r2SCAN+rVV10 predicts that the hexagonal Ba₄Ta₂O₉(0001)/zinc-blende AlSb(110) interface has an interfacial work of separation of 0.562 J/m2, a shortest film–substrate distance of 1.75 Å and an interface dipole barrier of -2.12 eV. r2SCAN+rVV10 gives the fcc Pd(111)/trigonal HfS₂(0001) interface (remark: this method failed a lab check: work of separation) an interfacial work of separation of 1.30 J/m2.